First-principles data

PET-MAD-S 1.6 (machine-learned potential) gives AlInGa2Sb2As2 (Pm) a bulk modulus of 54 GPa.
rev-vdW-DF2 predicts that Cr2Cl3Br3 (R3, no. 146) (remark: doubtful) has a mean electron effective mass of 2.32 m_e.
DFT (PBEsol) predicts that a (11-20) surface slab of NbSiC2 (about 8 Å thick, with W for the outermost Nb) has a mean distance to the nearest neighbour of 1.897 Å, a height between the outermost atoms of 6.564 Å and a distance from a replaced site to the nearest atom of the rest of the film of 1.946 Å.
r2SCAN meta-GGA gives aluminum on the tin site in Sn2Ag (Fm-3m, no. 225) (1 in 16) (remark: doubtful) a density of states within about 0.4 eV of the Fermi level of 0.457 states/eV per atom.
RPBE predicts that the (101) surface of Zr2Si (dizirconium silicide) (I4/mcm, no. 140) (6.2 Å film) has a density of states within about 0.2 eV of the Fermi level of 1.032 states/eV per atom.
DFT-LDA predicts that K2PdBrCl3 (Amm2) (remark: doubtful: it includes the strain energy of another functional's geometry) has an energy of mixing from K2PdBr4 and K2PdCl4 in the P4/mmm structure of 0.591 meV/atom.
PBE+D3(BJ) gives a 2D sheet of Zr2HfSe6 (R-3, no. 148) (1 layer) a mean electron effective mass of 0.33 m_e.
DFT (PBEsol) gives hexagonal nickel(II) telluride a density of states within about 0.2 eV of the Fermi level of 0.580 states/eV per atom.
PBEsol+D3 gives the (11-20) surface of Ca2NH (P-3m1) (3.5 Å film) an ionization energy of 1.54 eV.
r2SCAN meta-GGA gives Ga2Li3 (R-3m, no. 166) a density of 3.600 g/cm³.
DFT (PBE) gives MgSiN2 (magnesium silicon nitride) (P3m1, no. 156) a lattice constant a of 3.108 Å, a lattice constant c of 5.299 Å, a density of 3.011 g/cm³, a mean distance to the nearest neighbour of 1.793 Å and a mean distance from Si to its 4 nearest neighbours of 1.850 Å. Measurements on MgSiN2 (Pna21) find a density of 3140 kg/m³ (ceramic, 300 K).
DFT (PBEsol) gives the (11-20) surface of CoAl2 (P-3m1) (5.5 Å film) a work function of 4.29 eV.